formula	symmetry	case	theory	remark	result
rutile titania	-	point defect Hg_Ti, charge -2, atom: O with 2 Ti at 1.86 to 1.87 Å and 1 Hg at 2.14 Å, 2.1 Å from the defect	r2SCAN ΔSCF	such values missed their lab check	O 1s XPS chemical shift relative to the defect-free host 0.10 eV; O 1s BE shift due to initial-state effects, relative to the perfect lattice 0.16 eV; final-state term of the O 1s CLS (referenced to the defect-free bulk) -0.06 eV
Ga₃AlP₄	P4̄3m, no. 215	point defect Er_Al, chemically ordered alloy, elemental reservoirs (Δμ_i = 0 for all species)	hybrid DFT (HSE06)	the guest's 4f shell is frozen; not checked against measurements	formation energy ΔE_f with the Fermi level at the center of the bandgap 0.33 eV; most stable charge state with the Fermi level at midgap 0.00 e; ΔE_f(q = 0) with the Fermi energy at the VBM 0.33 eV